Simulation summary

Q: What does r2SCAN give for As4CrPd3Sr2 in P-4m2?
A: The N(EF) is 0.50 per eV per atom.

Task: estimate the HSE06 result for AuF4Na in I4/mcm.
Answer: calculated minimum direct band gap 4.24 eV, calculated Eg (with SOC) 4.22 eV and calculated min. direct gap (incl. SOC) 4.22 eV

Q: What does r2SCAN give for Cs5IO6 in C2/m?
A: The atomic volume is 22.9 Å^3/atom.

Q: What does r2SCAN give for Ni2PtV in I4/mmm?
A: The reflectance at 450 nm is 72 %, the reflectance at 550 nm is 67 %, the reflectance at 633 nm is 68 % and the reflectance at 650 nm is 68 %.

Task: estimate the r2SCAN result for NiPt2V in Pmmn.
Answer: NN V–Pt separation 2.57 Å and NN Ni–Pt separation 2.62 Å

Q: What does r2SCAN+U+rVV10 give for Ag2Cl6KV in R3?
A: The density of states effective mass for electrons is 3.4 m₀, the effective conduction band density of states (300 K) is 1.5e+20 cm⁻³, the energy separation to the next conduction band of the same spin is 1.54 eV, the separation between the spin-up and spin-down conduction band minima is 1.23 eV, the mh* is 5.1 m₀ and the density-of-states mass md* for holes is 11 m₀.

Q: What does r2SCAN + SOC give for C15H13ClO5 in P-1?
A: The r2SCAN-calculated gap including spin-orbit effects is 2.54 eV.

Q: What does r2SCAN give for CCrGaMn in P6_3mc?
A: The magnetic moment per atom is 0.00 μB per atom.

Task: estimate the r2SCAN result for La3Ru2Sn3 in C2/m.
Answer: L* (CIELAB colour) 77, a* coordinate in CIELAB color space 0.00, colour coordinate b* 3 and chroma C* 3

Task: estimate the r2SCAN result for TiNi6Zn in P4/mmm.
Answer: magnetic moment per atom 0.16 μB per atom

Task: estimate the r2SCAN+U result for MnO6Sm2Ti in P2_1/c.
Answer: second-order elastic constant C44 103 GPa, second-order elastic constant C55 81.0 GPa, second-order elastic constant C66 70.5 GPa, second-order elastic constant C15 -0.6 GPa, second-order elastic constant C25 -8.9 GPa and second-order elastic constant C35 11.8 GPa

Task: estimate the r2SCAN+rVV10 result for C5H9Al3FN2O12P3 in P-1.
Answer: density of states effective mass for electrons 8.9 m₀, effective conduction band density of states (300 K) 6.7e+20 cm⁻³, gap to the next-higher conduction band 0.20 eV, density-of-states mass md* for holes 19 m₀, VB effective density of states at 300 K 2.1e+21 cm⁻³ and energy separation between the two highest valence bands 0.20 eV

Task: estimate the r2SCAN shifted to the HSE06 gap + SOC result for B4O8Po in C2/c.
Answer: static refractive index n(0) 1.99, ε∞ 3.95, refractive index n (λ = 589 nm) 2.03, optical anisotropy Δn in the long-wavelength limit 0.116, Δn(589 nm) 0.129 and reciprocal dispersive power 31

Task: estimate the r2SCAN result for B2FeTa2 in P4/mbm.
Answer: Ta 5d orbital occupancy per atom 4.0, barycentre of the filled part of the Ta 5d band referenced to the Fermi energy -3.31 eV, Fe 3d orbital occupancy per atom 6.7, barycentre of the filled part of the Fe 3d band referenced to the Fermi energy -2.45 eV, B 2p orbital occupancy per atom 2.7 and barycentre of the filled part of the B 2p band referenced to the Fermi energy -4.16 eV

Q: What does r2SCAN give for Pd4TaZr in Cmmm?
A: The partial DOS of Zr 4d states at EF per eV and Zr atom is 0.31, the partial DOS of Ta 5d states at EF per eV and Ta atom is 0.67 and the partial DOS of Pd 4d states at EF per eV and Pd atom is 0.091.

Task: estimate the r2SCAN+rVV10 result for C6H6N4O2 in P-1.
Answer: C 2p orbital occupancy per atom 2.3, VBM-referenced center of mass of the occupied C 2p partial DOS -5.66 eV, H 1s orbital occupancy per atom 0.5, VBM-referenced center of mass of the occupied H 1s partial DOS -6.92 eV, O 2p orbital occupancy per atom 4.7 and VBM-referenced center of mass of the occupied O 2p partial DOS -2.90 eV

Task: estimate the r2SCAN+rVV10 result for AuSiTe in Pnma.
Answer: ρλ product along the least favorable axis 200 ×10⁻¹⁶ Ω m²

Task: estimate the r2SCAN result for AlMnNb in Imma.
Answer: mean Bader effective charge QB of Nb 0.48 e, mean Bader effective charge QB of Mn -1.20 e and mean Bader effective charge QB of Al 0.72 e

Q: What does r2SCAN give for La3Pt2Al9 in Immm?
A: The formation energy per atom is -0.73 eV/atom.

Task: estimate the r2SCAN result for ZrRhIrIn in F-43m.
Answer: ε″ (interband, 0.5 eV) 43, ε″ (interband, 0.75 eV) 30, ε″ (interband, 1 eV) 23, ε″ (interband, 1.25 eV) 13, ε″ (interband, 1.5 eV) 19 and ε″ (interband, 2 eV) 15

Task: estimate the r2SCAN+rVV10 result for C15H16N2O4 in P-1.
Answer: formation energy per atom -0.28 eV/atom

Q: What does r2SCAN give for Ac2F4S in R-3m?
A: The calculated min. direct gap (incl. SOC) is 4.62 eV.

Q: What does r2SCAN give for DyNaO4Si in Pnma?
A: The atomic volume is 13.1 Å^3/atom.

Q: What does r2SCAN+rVV10 give for CNb2Se2 in R-3m?
A: The real part ε1 of the complex permittivity for 633 nm light is 10 and the ε2 at 633 nm is 9.2.

Task: estimate the r2SCAN result for FeRhPd2Pt2 in Pmc21.
Answer: formation energy per atom -0.18 eV/atom

Task: estimate the r2SCAN result for In4La3Si in I4/mcm.
Answer: bare intraband plasma frequency ħω_p 2.27 eV, minimum Drude plasma frequency over polarization directions 2.20 eV, lowest plasmon frequency 12.11 eV, −ε1/ε2 at 633 nm 0.00, solar absorptance of an opaque sample 42 % and daylight transmittance of a 10 nm film 27 %

Task: estimate the r2SCAN result for Sr5InAl8 in R-3m.
Answer: atomic volume 25.8 Å^3/atom

Task: estimate the r2SCAN result for AlYZn2 in Cmcm.
Answer: formation energy per atom -0.46 eV/atom

Q: What does r2SCAN give for CaInMg2 in F-43m?
A: The shear modulus is 23.7 GPa, the elastic modulus is 59.0 GPa, the Poisson's ratio is 0.24, the theoretical density is 3.40 g/cm3, the K is 38.5 GPa and the elastic anisotropy (universal index) is 1.8.

Task: estimate the r2SCAN result for RbLiHg2F8 in P-1.
Answer: absolute local spin moment on Hg including SOC 0.33 μB and absolute local spin moment on F including SOC 0.15 μB

Q: What does r2SCAN give for WPt5 in P-62m?
A: The ρλ product along the least favorable axis is 14.4 ×10⁻¹⁶ Ω m².

Task: estimate the r2SCAN+rVV10 shifted to the HSE06 gap result for C22H42N4NiO6 in P-1.
Answer: static refractive index n(0) 1.60, ε∞ 2.56, refractive index n (λ = 589 nm) 1.61, optical anisotropy Δn in the long-wavelength limit 0.051, Δn(589 nm) 0.054 and reciprocal dispersive power 69